First-principles data

an O vacancy near the interface of SiO2 on Si(001), 0.5 Å into the amorphous SiO2 from interface 1
functional: HSE06 hybrid DFT
remark: one site in one model; one charge is only metastable; this method missed its lab check
transition level above valence band of Si (+2/0): -1.04 eV
transition level above valence band of Si (+1/0): -2.27 eV

hydroxylated monoclinic HfO2(001), with 7.6 bridging OH per nm², surface Hf atom (bonded to 6 O, and to F of the adsorbate; 1.1 Å below the adsorbate-free surface's top heavy atom) beside reacted MoF6 (split into F5MoO (with O from the slab, on Hf) and F (on Hf)), coverage 0.95 per nm²
functional: r²SCAN on r²SCAN+rVV10 geometries
remark: other products may be lower
Bader charge of Hf (ground state): 2.68 e
Bader charge of Hf (with the core hole, counting its charge): 2.85 e

amorphous In-Ga-Zn-O (In:Ga:Zn = 4:1:1), O atom (bonded to 2 In and 1 Ga; 2.71 Å from the defect) at an O vacancy holding two H (charge +2; as one H on metal and a hydroxyl; the missing O was bonded to 4 In; nearest metals In at 2.1 Å, In at 2.3 Å, In at 2.5 Å, In at 2.6 Å and Ga at 3.3 Å)
functional: r2SCAN meta-GGA
remark: not checked against measurements; a learned potential made the glass; without the cell's charged background, about 0.2 eV higher per unit of positive charge; with the core hole its sign may differ
initial-state O 1s binding-energy shift (relative to its element's mean in the defect-free film): 0.53 eV
initial-state O 1s binding-energy shift (relative to the same atom without the defect): 0.18 eV

a-HfO2/a-In3GaZn2O8 stack, Zn atom (bonded to 4 O at 1.90 to 2.12 Å; 4.0 Å from the defect's centre; 2.1 Å into the amorphous In3GaZn2O8 from the interface) at an O vacancy with added 2 H (charge +4; 0.7 Å into the amorphous HfO2 from the interface) in a stack
functional: r²SCAN ΔSCF on HSE06 geometries
remark: atoms' shifts narrowly missed their lab check; one small model of the interface; includes a wider rearrangement of the stack; the passivant doesn't stay bonded at the defect
core-level Zn 2p binding-energy shift (relative to the mean line inside the amorphous In3GaZn2O8 without the defect): 0.56 eV

clean GaAs (110) facet, reaction AsH3(g) → AsH2* + H* (dissociative adsorption; AsH2 goes to the Ga atom and H to the Bi atom) at two bonded surface atoms (bare Ga and bare Bi), 1.35 nm² cell
functional: HSE06-D3(BJ)//r²SCAN+rVV10
remark: r2SCAN+rVV10 missed its lab check on barriers
activation barrier (from the adsorbed state): 1.13 eV
transition-state energy (relative to the separated reactants): 0.29 eV
reverse barrier: 0.53 eV

aqueous Hf-O scission with HF as the etching species (Hf(OH)F2-OHf(OH)3 cluster for HfO2), 3 further explicit waters, etchant at 1 mol/L, a path on which the metal first binds the new group
functional: ωB97M-V/SMD//B3LYP-D4
remark: this method missed its lab check; includes the metal's uptake of water; the metal may hold too few waters; forms with a further bridge, which can be much lower, were left out
Gibbs energy of the reactant complex relative to the separated reactants (25 °C): -102.9 kJ/mol
Gibbs energy of the first transition state relative to the separated reactants (Hf-F forms and H transfer, 25 °C): -85.7 kJ/mol
Gibbs energy of the intermediate relative to the separated reactants (with the bond whole and a new group other than water on the metal, 25 °C): -173.8 kJ/mol
Gibbs energy of the second transition state relative to the separated reactants (Hf-O breaks, 25 °C): -110.6 kJ/mol
Gibbs energy of the product complex relative to the separated reactants (25 °C): -125.5 kJ/mol

NH2/(2×2)-O/Pt(111) with a quarter monolayer of fcc-site O, coverage 0.94 per nm², intact
functional: vdW-DF2
shortest bond from adsorbate N to surface Pt: 2.13 Å

adatom–rest-atom Si(111)(2×2) dosed from the pristine state to 2.0 adsorbed HBr per nm², removal of one surface atom as SiBr(g), 1.53 nm² cell
functional: HSE06//r²SCAN+rVV10
remark: not checked against measurements; a rebuilt layer, which a real surface needn't reach; an upper bound
removal energy (at the easiest site found, with any ligands taken from the surface): 4.53 eV

surface reaction SiHCl3_ad → SiHCl2_ad + Cl_ad on Si-terminated MoSi2(112) (tetragonal phase) in the presence of 6.5 coadsorbed Br per nm², 1.24 nm² cell
functional: r²SCAN+rVV10//rev-vdW-DF2
remark: the same calculation in rev-vdW-DF2 missed its lab check on clean surfaces' barriers; the layer has a lower arrangement that the search missed; the barrier may be too high, as the path starts above the reactants' lowest state; the surface itself rearranges; counts from the reactant's rearranged layer; the top may be too high, as its layer is in a higher form than the reactant's
energy of the transition state relative to the gas-phase reactant: 1.99 eV

zinc-blende AlAs (F-43m), O on As's site, charge -1, Cs symmetry, local vibrational mode: the 4th highest of 8, in a phonon gap
functional: r2SCAN meta-GGA
share of the mode's kinetic energy (on the defect's O): 0.20
share of the mode's kinetic energy (on an Al 1.98 Å from the defect's O): 0.17
angle of the motion from a ⟨110⟩ direction (for the defect's O): 4 degrees

monoclinic ZrO2 (P21/c), Cl on O's site next to Sr on Zr's site, charge -2, spin 1/2, on the O site with 3 Zr at a mean 2.09 Å, about C1 symmetry, nucleus: O with 4 Zr at 2.13 to 2.23 Å, 2.15 Å from the atom with the most spin
functional: r²SCAN on HSE06 geometries
remark: in a test radical the isotropic part was over 25% off the all-electron value
isotropic ¹⁷O hyperfine coupling a: -2.68 MHz
axial ¹⁷O hyperfine coupling b (A∥ = a + 2b): -2.86 MHz

α-quartz SiO2(10-10) with 7.6 vicinal silanols per nm², after replacing 5.3 OH per nm² by Cl, reaction OH(surface) + HCl(g) → Cl(surface) + H2O(g), 1.31 nm² cell
functional: rev-vdW-DF2//r²SCAN+rVV10
remark: not checked against measurements
mean reaction energy (from zero up to this coverage): 0.42 eV
mean reaction energy (from 2.3 per nm² up to this coverage): 0.38 eV

the gas-phase abstraction Co(Me-amd)2 + H → Co(CH3NC(CH2)NCH3)(Me-amd) + H2, Me-amd: N,N'-dimethylacetamidinate
functional: transition-state theory with Eckart tunneling on ωB97M-V//ωB97X-D3(BJ)
remark: not checked against measurements
log10 of the reaction probability per collision (100 °C, high-pressure limit): -6.7
log10 of the reaction probability per collision (200 °C, high-pressure limit): -5.8
log10 of the reaction probability per collision (300 °C, high-pressure limit): -5.2
log10 of the reaction probability per collision (400 °C, high-pressure limit): -4.7

Si vacancy with added H near the interface of pseudomorphic Si0.75Ge0.25 on Si(001), 3.4 Å into the Si0.75Ge0.25 from interface 1
functional: r2SCAN meta-GGA
remark: one site in one model; not checked against measurements
binding energy (positive if bound) relative to a free H atom (charge +1 before and after): 3.04 eV
binding energy (positive if bound) relative to a free H atom (charge -2 before and after): 2.17 eV
binding energy (positive if bound) relative to a free H atom (Fermi level at mid-gap of Si0.75Ge0.25): 2.81 eV
binding energy (positive if bound) relative to a free H atom (Fermi level at the CBM of Si0.75Ge0.25): 2.53 eV

MeOH adsorbed on amorphous Ta2O5 with 4.7 OH per nm², coverage 0.79 per nm², intact
functional: HSE06-D3//r²SCAN+rVV10
remark: not checked against measurements; one small patch, and a learned potential made the glass; the surface is metastable, as it has a lower form
adsorption energy (negative if bound): -0.99 eV

the reaction Si2H6* → SiH3SiH2* + H* on Ru/Si-terminated CsCl-type RuSi(110) precovered with 6.2 CO per nm², 0.97 nm² cell
functional: r²SCAN+rVV10//rev-vdW-DF2
remark: not checked against measurements; an adsorbate has partly split; an adsorbed state may be short-lived; it may split as it lands
reaction energy (each species adsorbed separately): -0.81 eV

Cu (Fm-3m), free-standing 1.24 nm thick (111) film, 6 atomic layers, with 9 Cl atoms/nm² adsorbed in an ordered layer on the top face
functional: PBEsol on rescaled r²SCAN geometries
density of states at the Fermi level (per atom of the conductor): 0.341 states/(eV atom)

amorphous In-Ga-O with In:Ga = 1:1, O atom (bonded to 3 In and 1 Ga at 1.93 to 2.33 Å), defect-free, quenched sample 7
functional: r2SCAN meta-GGA
remark: such values missed their lab check; a learned potential made the glass
quadrupole coupling C_Q of ¹⁷O: 2.91 MHz
field-gradient asymmetry η: 0.58

one H atom on free-standing monolayer 1H-WS2 with one S vacancy in the upper face
functional: RPBE-D3(0) on r²SCAN+rVV10 geometries
remark: barely checked against measurements
energy relative to an adatom on the pristine sheet (at its deepest site): -1.92 eV

Mo at the fcc Ir Σ9 (221)[1-10] symmetric tilt GB, substituting for Ir 3.7 Å from the boundary plane, one solute atom per 0.89 nm²
functional: r2SCAN meta-GGA
remark: this method missed its lab check
segregation energy from a substitutional site in bulk Ir (negative if bound): -0.20 eV

cubic Sc2O3 (Ia-3), N on O's site next to N on O's site, charge +3, C1 symmetry, atom: the other of the defect's two N, with 1 N and 3 Sc as neighbours
functional: r2SCAN meta-GGA
on-site force constant (stiffest axis, with all other atoms held): 94.3 eV/Å²
on-site force constant (middle axis, with all other atoms held): 8.96 eV/Å²
on-site force constant (softest axis, with all other atoms held): 2.30 eV/Å²

non-crystalline La2Si2O7, reaction Si-O + HCl → Si-Cl + H-O of one molecule with one Si-O bond, at one 1.63 Å bond picked for a low product, with the attacked Si bonded to 4 O, and the leaving O to 1 Si and 3 La at angles of 86°, 89° and 155° to the bond
functional: PBE0-D3(BJ) on r²SCAN+rVV10 geometries
remark: a learned potential made the glass; the molecule falls apart with no barrier
theoretical gap of the cell at Γ (in the product): 6.83 eV

reactant complex (RC) for the abstraction SiH3N(CH3)2(g) + Br(g) → SiH3N(CH2)(CH3)(g) + HBr(g), doublet
functional: ωB97X-D3(BJ)
entropy at 298 K and 1 bar relative to the separated reactants: -120.7 J/(mol K)
N-Br distance (additional bond between the two reactants): 2.52 Å
N-Br Mayer bond order (additional bond between the two reactants): 0.40
total Hirshfeld charge on the first reactant's atoms: 0.22 e
net spin population on the first reactant's atoms: 0.40

bare β-Ga2O3(010), surface Ga atom (bonded to 4 O; 0.7 Å below the adsorbate-free surface's top heavy atom) beside reacted H2 (split into H (on Ga) and H (on O)), coverage 0.73 per nm²
functional: r²SCAN ΔSCF on r²SCAN+rVV10 geometries
remark: its lab check passed, but had no case like this; the surface is metastable, as it has a lower form; its calibration, in a metal, may not carry over; other products may be lower
core-level Ga 2p3/2 binding energy (from the vacuum level of the adsorbate-free surface, calibrated to one measured line): 1124.05 eV

an extra Ti atom in amorphous SiOₓ with x = 1.5, charge +3, mean over cells' lowest sites
functional: r2SCAN meta-GGA
remark: the glass is a bond-switching model
net spin moment: 1 μB

Br:CdS in the wurtzite (P6₃mc) structure at [Br] = 2.8×10²⁰ cm⁻³, i.e. 1.39% of the S sites, periodic array of neutral dopants, at the undoped r2SCAN+rVV10 lattice, no spin-orbit coupling
functional: LAK on r²SCAN geometries
remark: the same calculation in HSE06 missed its lab check
theoretical change in the band gap on doping (between the host-like band edges): -0.007 eV

amorphous In-Ga-Zn-O (In:Ga:Zn = 2:1:2), O atom (bonded to 3 In and 1 Zn; 3.21 Å from the defect) (the higher in shift of 2 such) at an O vacancy with one H 2.2 Å away (charge -1; as H on metal; the missing O was bonded to 2 In and 1 Zn; the metals nearest to the vacant site are Zn at 1.7 Å, In at 2.0 Å, In at 2.4 Å, Zn at 2.9 Å and Ga at 3.5 Å)
functional: r2SCAN meta-GGA
remark: not checked against measurements; a learned potential made the glass; metals trap two of the electrons, and in HSE06 such forms are almost never as stable as charge +1; without the cell's charged background, about 0.2 eV higher per unit of positive charge; with the core hole its sign may differ
initial-state O 1s binding-energy shift (relative to its element's mean in the defect-free film): 0.14 eV
initial-state O 1s binding-energy shift (relative to the same atom without the defect): 0.10 eV

nitrogen substituting for oxygen near the interface of amorphous Al2O3 on amorphous InGaZnO4, 6.5 Å into the amorphous InGaZnO4 from interface 1
functional: r2SCAN meta-GGA
remark: one site in one model; a metastable level in HSE06; the glass itself may hold the carrier; includes a wider rearrangement of the stack; an unsure charge correction; its depth differs with its charge; the same calculation in HSE06 missed its lab check
transition level above valence band of amorphous InGaZnO4 (+7/+6): 1.28 eV

the reaction H2O2* → OOH* + H* on Rh(111) precovered with 1.9 acac per nm², 1.57 nm² cell, acac: acetylacetonate
functional: RPBE//rev-vdW-DF2
remark: only an estimate, as no saddle converged; a reactant or product has no intact minimum; the clean surface's value is doubtful; the clean surface's cell may differ in width; further bonds break past the saddle
energy of the transition state less that on the clean surface, both relative to the gas: 0.01 eV

amorphous In-Ga-Zn-O (In:Ga:Zn = 2:1:1), O atom (of a hydroxyl; neighbours Zn at 2.08 Å (which has 4 O), In at 2.17 Å (6 O), Zn at 2.21 Å (6 O); H at 0.972 Å; 0.97 Å from the defect) at interstitial H (charge +1; as a hydroxyl; nearest metals Zn at 2.5 Å, In at 2.6 Å, Zn at 2.7 Å, Ga at 2.9 Å and Zn at 2.9 Å)
functional: LAK ΔSCF on r²SCAN geometries
remark: a learned potential made the glass; includes a lasting rearrangement of the glass; without the cell's charged background, about 0.2 eV higher per unit of positive charge
core-level O 1s binding-energy shift (relative to its element's mean in the defect-free film): 1.97 eV

one adsorbed Al atom at a B-type step (triangular microfacet) of Al(111) with an alternating Al–Cu step edge
functional: r²SCAN+rVV10
remark: the added element's arrangement is assumed
energy at the step's foot relative to the terrace: -0.736 eV

amorphous Ga-Zn-O with Ga:Zn = 2:1, O atom (bonded to 2 Ga and 1 Zn; 3.45 Å from the defect) at an O vacancy with one H 3.4 Å away (charge +1; as H on metal; the missing O was bonded to 2 Ga and 1 Zn; the metals nearest to the vacant site are Ga at 1.7 Å, Ga at 2.0 Å, Zn at 2.1 Å, Ga at 3.3 Å and Zn at 3.4 Å)
functional: r2SCAN meta-GGA
remark: such values missed their lab check; a learned potential made the glass
quadrupole coupling C_Q of ¹⁷O: 4.63 MHz
field-gradient asymmetry η: 0.10